DFT results

B2GP-PLYP-D3(BJ)//ωB97X-D3(BJ) gives the EI fragmentation of gaseous Mg(OH) to Mg⁺ (Mg(OH) + e⁻ → Mg⁺ + OH + 2e⁻) (remark: not checked against measurements) a thermochemical threshold at 0 K of 10.64 eV.
PBE0-D3(BJ)//ωB97X-D3(BJ) gives the gas-phase dissociative electron attachment e⁻ + SnMe2F2 → SnMe2F + F⁻ (remark: not checked against measurements) a thermochemical threshold at 0 K of 1.82 eV.
CCSD(T)//ωB97X-D3(BJ) gives the ionizing collision of an electron with a free ClO$_2$ molecule producing ClO + O⁺ + 2e (remark: not checked against measurements) a thermochemical threshold at 0 K of 15.92 eV.
PBE0-D3(BJ)//ωB97X-D3(BJ) gives the gas-phase dissociative ionization e⁻ + TaF5(SMe2) → TaF5 + Me2S⁺ + 2 e⁻ (remark: not checked against measurements) a thermochemical threshold at 0 K of 9.41 eV.
r2SCAN-D4//ωB97X-D3(BJ) gives the gas-phase dissociative electron attachment e⁻ + SiH2(NMe3) → SiH(NMe3) + H⁻ (remark: not checked against measurements) a thermochemical threshold at 0 K of 2.49 eV.
ωB97M-V//ωB97X-D3(BJ) predicts that e + Os(OH)$_3$ → OH + Os(OH)$_2$+ + 2e (dissociative ionization, gas phase) (remark: not checked against measurements; includes a large, rough spin-orbit shift; a ground state's spin is unsure) has a thermochemical threshold at 0 K of 11.51 eV.
ωB97M-V//ωB97X-D3(BJ) gives e + Zn(NH$_2$)$_2$ → NH$_2$ + Zn(NH$_2$)+ + 2e (dissociative ionization, gas phase) (remark: not checked against measurements) a thermochemical threshold at 0 K of 11.62 eV.
B2GP-PLYP-D3(BJ)//ωB97X-D3(BJ) predicts that the gas-phase dissociative ionization e⁻ + PMe2(NEt2) → PMe(NEt2)⁺ + CH3 + 2 e⁻ (remark: not checked against measurements) has a thermochemical threshold at 0 K of 8.82 eV.
ωB97M-V//ωB97X-D3(BJ) gives dissociative electron capture by gaseous HfF(NH$_2$) to form the HfF⁻ anion and neutral NH$_2$ (remark: not checked against measurements; the spin-orbit correction may lower a closed shell slightly too much) a thermochemical threshold at 0 K of 4.39 eV.
ωB97M-V//ωB97X-D3(BJ) predicts that the gas-phase dissociative electron attachment e⁻ + MnCp(NH2) → MnCp + NH2⁻ (remark: not checked against measurements) has a thermochemical threshold at 0 K of 2.72 eV.
PBE0-D3(BJ)//ωB97X-D3(BJ) predicts that the ionizing collision of an electron with a free SiOClBr molecule producing SiOCl + Br⁺ + 2e (remark: not checked against measurements) has a thermochemical threshold at 0 K of 15.32 eV.
ωB97M-V//ωB97X-D3(BJ) predicts that the gas-phase dissociative ionization e⁻ + Ni(CO)2(CNMe) → Ni(CO)2 + CNMe⁺ + 2 e⁻ (CNMe: methyl isocyanide) (remark: not checked against measurements) has a thermochemical threshold at 0 K of 12.87 eV.